{"formula": "RhNi2Fe3", "sg": "No. 65", "xc": "DFT-r2SCAN", "Fe-3d N(E_F) per eV per Fe atom": 0.91, "Ni-3d N(E_F) per eV per Ni atom": 0.51, "Rh-4d N(E_F) per eV per Rh atom": 0.66}
{"formula": "Ti2WB6", "sg": "P6/mmm", "xc": "DFT-r2SCAN", "calculated bandgap [eV]": 0.00}
{"formula": "Ni2ZnK3F9", "sg": "No. 164", "xc": "r²SCAN+U", "electric field gradient (EFG) V_zz at zinc nuclei [×10²¹ V/m²]": 0.00, "electric field gradient (EFG) V_zz at nickel nuclei [×10²¹ V/m²]": 0.009, "asymmetry parameter η of the Ni EFG tensor": 0.00, "absolute value of the nuclear quadrupole coupling constant of nickel [MHz]": 0.034, "highest Ni NQR frequency [MHz]": 0.017}
{"formula": "CaWF6", "sg": "R-3", "xc": "r²SCAN+U", "hole effective density of states (Nv) at room temperature [cm^-3]": 1.5e+21, "splitting between the top valence band and the next same-spin band [eV]": 0.00}
{"formula": "Bi4Pd3CaBa2", "sg": "No. 115", "xc": "r²SCAN+rVV10", "bulk elastic modulus [GPa]": 58}
{"formula": "PdZr3Sc3Te2", "sg": "No. 189", "xc": "DFT-r2SCAN", "absolute value of the nuclear quadrupole coupling constant of zirconium [MHz]": 22.2, "highest Zr NQR frequency [MHz]": 6.04, "electric field gradient (EFG) V_zz at palladium nuclei [×10²¹ V/m²]": 17.8, "asymmetry parameter η of the Pd EFG tensor": 0.00, "absolute value of the nuclear quadrupole coupling constant of palladium [MHz]": 285, "highest Pd NQR frequency [MHz]": 85.4}
{"formula": "C10H17NO6", "sg": "No. 4", "xc": "r²SCAN+rVV10", "N 2p PDOS per atom integrated over occupied states": 3.8, "occupied N 2p band center relative to the valence band maximum [eV]": -5.07}
{"formula": "Sc(OH)Br2·5H2O", "sg": "No. 2", "xc": "DFT-HSE06", "calculated bandgap [eV]": 5.55}